Calculated properties

InGaZnO4 quenched into the amorphous state at 3 K ps⁻¹, Zn atom (bonded to 4 O; 3.24 Å from the defect) at an O vacancy holding one H (charge -1; as H on metal; the missing O was bonded to 1 In, 1 Ga and 2 Zn; nearest metals Zn at 1.3 Å, Ga at 1.9 Å, Zn at 1.9 Å, In at 2.6 Å and Ga at 3.2 Å) / r2SCAN (remark: such values missed their lab check; a learned potential made the glass; it may ionize in a larger cell; metals trap two of the electrons, and in HSE06 such forms are almost never as stable as charge +1) / ⁶⁷Zn C_Q -26.6 MHz / asymmetry parameter η of the electric field gradient tensor 0.85
a-In–Ga–Zn–O with cation ratio In:Ga:Zn = 4:1:1, Zn atom (bonded to 4 O; 2.36 Å from the defect) at interstitial H (charge -1; as a hydroxyl; nearest metals Zn at 2.4 Å, In at 2.7 Å, In at 3.1 Å, Ga at 3.1 Å and Ga at 3.2 Å) / HSE06 on r2SCAN geometries (remark: such values missed their lab check; a learned potential made the glass; it may ionize in a larger cell; metals trap two of the electrons, and in HSE06 such forms are almost never as stable as charge +1; includes a lasting rearrangement of the glass; the sign means little, as η is near 1) / ⁶⁷Zn C_Q -9.7 MHz
amorphous gallium zinc oxide with an atomic Ga:Zn ratio of 2:1, Zn atom (bonded to 4 O; 2.80 Å from the defect) at interstitial H (charge +1; as a hydroxyl; nearest metals Zn at 2.3 Å, Ga at 2.4 Å, Zn at 2.8 Å, Ga at 3.0 Å and Ga at 3.1 Å) / HSE06 on r2SCAN geometries (remark: such values missed their lab check; a learned potential made the glass) / ⁶⁷Zn C_Q -9.3 MHz
amorphous indium zinc oxide with an atomic In:Zn ratio of 1:3, Zn atom (bonded to 4 O at 1.97 to 2.02 Å), melt-quench model no. 7, without defects / r2SCAN with semicore states (remark: such values missed their lab check; a learned potential made the glass; the sign means little, as η is near 1) / ⁶⁷Zn C_Q 11.9 MHz
amorphous indium zinc oxide with an atomic In:Zn ratio of 1:1, Zn atom (bonded to 4 O; to 5 O without the defect; 2.29 Å from the defect) at an O vacancy (charge 0; the missing O was bonded to 1 In and 3 Zn; nearest metals In at 1.9 Å, Zn at 2.0 Å, Zn at 2.3 Å, Zn at 2.4 Å and In at 2.9 Å) / HSE06 on r2SCAN geometries (remark: such values missed their lab check; a learned potential made the glass; it may ionize in a larger cell) / ⁶⁷Zn C_Q 28.8 MHz
amorphous gallium zinc oxide with an atomic Ga:Zn ratio of 1:2, Zn atom (bonded to 4 O at 1.91 to 2.13 Å), melt-quench model no. 7, without defects / LAK on r2SCAN geometries (remark: such values missed their lab check; a learned potential made the glass) / ⁶⁷Zn C_Q 18.1 MHz
amorphous gallium zinc oxide with an atomic Ga:Zn ratio of 1:1, Zn atom (bonded to 4 O; 3.34 Å from the defect) at an O vacancy holding one H (charge -1; as H on metal; the missing O was bonded to 2 Ga and 2 Zn; nearest metals Ga at 1.7 Å, Zn at 2.1 Å, Ga at 2.3 Å, Zn at 2.4 Å and Zn at 2.8 Å) / HSE06 on r2SCAN geometries (remark: such values missed their lab check; a learned potential made the glass; it may ionize in a larger cell; metals trap two of the electrons) / ⁶⁷Zn C_Q -17.4 MHz
a-In–Ga–Zn–O with cation ratio In:Ga:Zn = 2:1:3, Zn atom (bonded to 4 O; 2.52 Å from the defect) at an O vacancy holding one H (charge +1; as H on metal; the missing O was bonded to 2 In and 2 Zn; nearest metals Zn at 2.0 Å, In at 2.1 Å, In at 2.4 Å, Zn at 2.5 Å and Zn at 3.5 Å) / HSE06 on r2SCAN geometries (remark: such values missed their lab check; a learned potential made the glass) / ⁶⁷Zn C_Q 28.0 MHz
a-In–Ga–Zn–O with cation ratio In:Ga:Zn = 5:1:6, Zn atom (bonded to 5 O at 1.98 to 2.21 Å), melt-quench model no. 5, without defects / LAK on r2SCAN geometries (remark: such values missed their lab check; a learned potential made the glass) / ⁶⁷Zn C_Q -18.7 MHz
amorphous indium zinc oxide with an atomic In:Zn ratio of 2:1, Zn atom (bonded to 3 O; to 4 O without the defect; 2.43 Å from the defect) at interstitial H (charge -1; as a hydroxyl; nearest metals Zn at 2.4 Å, Zn at 2.6 Å, In at 2.7 Å, In at 2.8 Å and In at 2.8 Å) / r2SCAN (remark: such values missed their lab check; a learned potential made the glass; it may ionize in a larger cell; metals trap two of the electrons, and in HSE06 such forms are almost never as stable as charge +1; the sign means little, as η is near 1) / ⁶⁷Zn C_Q 12.7 MHz / asymmetry parameter η of the electric field gradient tensor 0.97
amorphous indium zinc oxide with an atomic In:Zn ratio of 1:2, Zn atom (bonded to 5 O; to 4 O without the defect; 3.92 Å from the defect) at an O vacancy with one H 3.9 Å away (charge -1; as H on metal; the missing O was bonded to 1 In and 3 Zn; the metals nearest to the vacant site are In at 1.7 Å, Zn at 1.8 Å, In at 2.4 Å, In at 2.5 Å and Zn at 3.2 Å) / r2SCAN (remark: such values missed their lab check; a learned potential made the glass; it may ionize in a larger cell; metals trap two of the electrons, and in HSE06 such forms are almost never as stable as charge +1; includes a lasting rearrangement of the glass) / ⁶⁷Zn C_Q 22.3 MHz / asymmetry parameter η of the electric field gradient tensor 0.58
a-In–Ga–Zn–O with cation ratio In:Ga:Zn = 1:3:6, Zn atom (bonded to 4 O; 3.68 Å from the defect) (the lower in coupling of 2 such) at an O vacancy with one H 4.2 Å away (charge -1; as H on metal; the missing O was bonded to 1 Ga and 3 Zn; the metals nearest to the vacant site are Zn at 1.4 Å, Zn at 1.4 Å, Zn at 1.6 Å, Zn at 3.4 Å and Zn at 3.4 Å) / LAK on r2SCAN geometries (remark: such values missed their lab check; a learned potential made the glass; metals trap two of the electrons, and in HSE06 such forms are almost never as stable as charge +1) / ⁶⁷Zn C_Q 19.9 MHz